First-principles data

Al<sub>2</sub>O<sub>11</sub>Te<sub>4</sub> (P2<sub>1</sub>/c) | HSE06, of the electrons alone, at long wavelengths | linear birefringence 0.043 | index of refraction 1.908
Ag<sub>2</sub>CdS<sub>4</sub>Si (I-42m) | r²SCANh, of the electrons alone, at long wavelengths | linear birefringence 0.029 | index of refraction 2.341
AlO<sub>6</sub>Ta<sub>2</sub> (Cmmm) | r²SCANh, of the electrons alone, at long wavelengths | linear birefringence 0.463 | index of refraction 2.393
Li<sub>3</sub>O<sub>6</sub>SbZn<sub>2</sub> (C2/m) | r²SCANh, of the electrons alone, at long wavelengths | linear birefringence 0.140 | index of refraction 1.856
Al<sub>2</sub>GeTe (P-4m2) | HSEsol, of the electrons alone, at long wavelengths | linear birefringence 0.030 | index of refraction 3.155
Mg2InPN4 (Pmn21) | r²SCAN, of the electrons alone, at long wavelengths | linear birefringence 0.181 | index of refraction 2.166
gittinsite (CaO<sub>7</sub>Si<sub>2</sub>Zr) | r²SCAN, of the electrons alone, at long wavelengths | linear birefringence 0.047 | index of refraction 1.782 [experiment: refractive index 1.736 (gittinsite, at 589 nm)]
CaNa<sub>2</sub>O<sub>12</sub>P<sub>4</sub> (P4/nbm) | PBE0, of the electrons alone, at long wavelengths | linear birefringence 0.041 | index of refraction 1.555